| compound | case | theory | remark | result |
|---|---|---|---|---|
| the transition state for diffusion of O into the Si-terminated C49-TiSi2(021) surface | axes a < c < b, the most weakly bound atom of an adsorbed layer of 9.8 O atoms/nm² (8 per cell), with the others left on the surface, between its most stable site on the surface and that up to 2.37 Å deep | rev-vdW-DF2 | the real surface would probably be partly covered by its own adatoms; the layer reconstructs the surface, and other reconstructions may be lower; the highest saddle may be that of a move along the surface | height of O above the clean surface's top atoms 0.32 Å; distance from O to the nearest Si 1.68 Å; distance from O to the nearest Ti 2.06 Å; distance from O to the nearest other O of the layer 2.35 Å; Bader charge of O -1.49 e |
| subsurface O interstitial in NiSi(010) (Ni/Si termination) | b < a < c setting, least strongly bound O of an adlayer of 10.4 nm⁻² (6/cell), others kept on the surface, lowest-energy subsurface site ≤ 2.15 Å deep | rev-vdW-DF2 | a whole plane shifted sideways, so it may depend on the slab's size; metastable, as a structure with another adatom moved lies lower | height of O above the clean surface's top atoms -0.66 Å; distance from O to the nearest Si 1.69 Å; distance from O to the nearest Ni 2.03 Å; distance from O to the nearest other O of the layer 2.54 Å; Bader charge of O -1.50 e |